DFT results

r2SCAN meta-GGA run on In3P2As [I4/mmm], (100) surface, 3.9 Å film finished: average nearest-neighbor distance ⟨d_NN⟩ = 2.557 angstrom, film thickness measured between the outermost atomic centers = 2.630 angstrom, shortest nearest-neighbor distance = 2.525 angstrom
DFT (PBE) run on fcc silver(1 1 1), 21.5 Å film finished: average nearest-neighbor distance ⟨d_NN⟩ = 2.916 angstrom, film thickness measured between the outermost atomic centers = 19.02 angstrom, shortest nearest-neighbor distance = 2.911 angstrom
DFT (PBEsol) run on vacancy-ordered double perovskite Rb2PdCl6 [Fm-3m], (111) surface, 11.4 Å film finished: average nearest-neighbor distance ⟨d_NN⟩ = 2.561 angstrom, film thickness measured between the outermost atomic centers = 8.388 angstrom, shortest nearest-neighbor distance = 2.316 angstrom
DFT (PBE) run on Be₃MgO₄(0 1 0) [Cm, no. 8], 5.7 Å film finished: average nearest-neighbor distance ⟨d_NN⟩ = 1.618 angstrom, film thickness measured between the outermost atomic centers = 4.643 angstrom, shortest nearest-neighbor distance = 1.534 angstrom
DFT (PBEsol) run on cadmium selenide (CdSe), (110)-oriented slab, about 8 Å thick, with Te for the outermost Se finished: average nearest-neighbor distance ⟨d_NN⟩ = 2.775 angstrom, thickness d from the bottommost to the topmost atom = 6.761 angstrom, nearest-neighbour distance from a substitution site to the rest of the slab = 2.889 angstrom
r2SCAN meta-GGA run on Ga₃ScC₃(112̄0) [P6̄m2, no. 187], 8.6 Å film finished: average nearest-neighbor distance ⟨d_NN⟩ = 2.005 angstrom, film thickness measured between the outermost atomic centers = 6.906 angstrom, shortest nearest-neighbor distance = 1.849 angstrom
DFT (PBEsol) run on FeLiN(112̄0) [P6₃mc, no. 186], 7.3 Å film (remark: doubtful) finished: average nearest-neighbor distance ⟨d_NN⟩ = 1.850 angstrom, film thickness measured between the outermost atomic centers = 6.166 angstrom, shortest nearest-neighbor distance = 1.713 angstrom
DFT (PBE) run on CuBa(101̄0) [P6₃/mmc, no. 194], 3.9 Å film finished: average nearest-neighbor distance ⟨d_NN⟩ = 2.759 angstrom, film thickness measured between the outermost atomic centers = 2.351 angstrom, shortest nearest-neighbor distance = 2.492 angstrom
DFT (PBE) run on Cu₂Pt(0 0 1) [Immm, no. 71], 11.9 Å film finished: average nearest-neighbor distance ⟨d_NN⟩ = 2.591 angstrom, film thickness measured between the outermost atomic centers = 10.40 angstrom, shortest nearest-neighbor distance = 2.574 angstrom
DFT (PBEsol) run on HfMoN2 [P-6m2], (11-20) surface, 3.6 Å film finished: average nearest-neighbor distance ⟨d_NN⟩ = 2.031 angstrom, film thickness measured between the outermost atomic centers = 2.405 angstrom, shortest nearest-neighbor distance = 2.008 angstrom
DFT (PBE) run on Al₂Ga(0 0 1) [I4/mmm, no. 139], 17.6 Å film finished: average nearest-neighbor distance ⟨d_NN⟩ = 2.868 angstrom, film thickness measured between the outermost atomic centers = 16.05 angstrom, shortest nearest-neighbor distance = 2.820 angstrom
DFT (PBEsol) run on PdNi3 [Pmmm], (110) surface, 6.2 Å film finished: average nearest-neighbor distance ⟨d_NN⟩ = 2.441 angstrom, film thickness measured between the outermost atomic centers = 4.317 angstrom, shortest nearest-neighbor distance = 2.397 angstrom
DFT (PBEsol) run on Mg2CdO3 [I4/mmm], (110) surface, 4.4 Å film finished: average nearest-neighbor distance ⟨d_NN⟩ = 2.113 angstrom, film thickness measured between the outermost atomic centers = 2.457 angstrom, shortest nearest-neighbor distance = 2.061 angstrom
DFT-LDA run on C54-titanium disilicide(0 1 0), 4.1 Å film finished: average nearest-neighbor distance ⟨d_NN⟩ = 2.446 angstrom, film thickness measured between the outermost atomic centers = 3.005 angstrom, shortest nearest-neighbor distance = 2.422 angstrom
PBE+D3(BJ) run on VSeTe [P-3m1], sheet, 1 layer finished: average nearest-neighbor distance ⟨d_NN⟩ = 2.558 angstrom, thickness d from the bottommost to the topmost atom = 3.355 angstrom, unit-cell parameter a = 3.420 angstrom
DFT (PBE) run on LuYLa₂O₆(0 1 0) [Cm, no. 8], 5.7 Å film finished: average nearest-neighbor distance ⟨d_NN⟩ = 2.189 angstrom, film thickness measured between the outermost atomic centers = 4.557 angstrom, shortest nearest-neighbor distance = 2.001 angstrom
DFT (PBE) run on PdPtSi₂(0 1 0) [Pmc2₁, no. 26], 6.1 Å film finished: average nearest-neighbor distance ⟨d_NN⟩ = 2.391 angstrom, film thickness measured between the outermost atomic centers = 4.771 angstrom, shortest nearest-neighbor distance = 2.359 angstrom
PBE+D3(BJ) run on SnZrTe₄ [P2/m, no. 10], atomically thin sheet, 1 layer finished: average nearest-neighbor distance ⟨d_NN⟩ = 2.910 angstrom, thickness d from the bottommost to the topmost atom = 3.606 angstrom, unit-cell parameter a = 3.930 angstrom, b lattice parameter = 7.151 angstrom
PBE+D3(BJ) run on Nb₃Se₂S₄ [P1, no. 1], atomically thin sheet, 2 layers finished: average nearest-neighbor distance ⟨d_NN⟩ = 2.493 angstrom, thickness d from the bottommost to the topmost atom = 9.588 angstrom, mean interlayer distance = 6.086 angstrom
DFT-LDA run on zinc metastannate (ZnSnO₃) [C2/m, no. 12], (0 0 1) surface, 17.4 Å film finished: average nearest-neighbor distance ⟨d_NN⟩ = 1.933 angstrom, film thickness measured between the outermost atomic centers = 16.27 angstrom, shortest nearest-neighbor distance = 1.853 angstrom
DFT (PBEsol) run on CaSO4 [F-43m], (110) surface, 6.0 Å film finished: average nearest-neighbor distance ⟨d_NN⟩ = 1.601 angstrom, film thickness measured between the outermost atomic centers = 2.847 angstrom, shortest nearest-neighbor distance = 1.480 angstrom
DFT (PBE) run on Mg2Sb3 [P-3m1], (11-20) surface, 7.2 Å film finished: average nearest-neighbor distance ⟨d_NN⟩ = 2.878 angstrom, film thickness measured between the outermost atomic centers = 4.959 angstrom, shortest nearest-neighbor distance = 2.823 angstrom
DFT (PBEsol) run on MnP-type rhodium germanide(0 0 1), 12.9 Å film finished: average nearest-neighbor distance ⟨d_NN⟩ = 2.446 angstrom, film thickness measured between the outermost atomic centers = 11.75 angstrom, shortest nearest-neighbor distance = 2.424 angstrom
r2SCAN meta-GGA run on anti-PbCl2-type cesium selenide(0 0 1), 16.0 Å film finished: average nearest-neighbor distance ⟨d_NN⟩ = 3.533 angstrom, film thickness measured between the outermost atomic centers = 14.58 angstrom, shortest nearest-neighbor distance = 3.466 angstrom
DFT (PBE) run on FeNi(0 1 0) [Cmmm, no. 65], 21.5 Å film finished: average nearest-neighbor distance ⟨d_NN⟩ = 2.497 angstrom, film thickness measured between the outermost atomic centers = 19.66 angstrom, shortest nearest-neighbor distance = 2.465 angstrom
DFT (PBEsol) run on fcc titanium(0 0 1), 16.2 Å film finished: average nearest-neighbor distance ⟨d_NN⟩ = 2.807 angstrom, film thickness measured between the outermost atomic centers = 13.98 angstrom, shortest nearest-neighbor distance = 2.752 angstrom
DFT (PBE) run on Cu3Au-type Ni₃Mn(1 1 1), 4.1 Å film finished: average nearest-neighbor distance ⟨d_NN⟩ = 2.455 angstrom, film thickness measured between the outermost atomic centers = 2.268 angstrom, shortest nearest-neighbor distance = 2.431 angstrom
DFT (PBEsol) run on orthorhombic magnesium silicon nitride(1 0 0) [Pna2₁, no. 33], 10.6 Å film finished: average nearest-neighbor distance ⟨d_NN⟩ = 1.782 angstrom, film thickness measured between the outermost atomic centers = 9.001 angstrom, shortest nearest-neighbor distance = 1.646 angstrom
rev-vdW-DF2 run on ZnSnTe₂ [R3m, no. 160], atomically thin sheet, 1 layer finished: average nearest-neighbor distance ⟨d_NN⟩ = 2.730 angstrom, thickness d from the bottommost to the topmost atom = 5.128 angstrom, unit-cell parameter a = 4.297 angstrom
DFT (PBE) run on AlGaNP(112̄0) [P3m1, no. 156], 5.2 Å film finished: average nearest-neighbor distance ⟨d_NN⟩ = 2.000 angstrom, film thickness measured between the outermost atomic centers = 4.375 angstrom, shortest nearest-neighbor distance = 1.832 angstrom
r2SCAN meta-GGA run on alpha-vanadium pentoxide(0 1 0), 5.8 Å film finished: average nearest-neighbor distance ⟨d_NN⟩ = 1.701 angstrom, film thickness measured between the outermost atomic centers = 4.394 angstrom, shortest nearest-neighbor distance = 1.599 angstrom
DFT (PBEsol) run on Ge₄Si₃C(0 1 0) [Cm, no. 8], 5.6 Å film finished: average nearest-neighbor distance ⟨d_NN⟩ = 2.152 angstrom, film thickness measured between the outermost atomic centers = 4.606 angstrom, shortest nearest-neighbor distance = 1.797 angstrom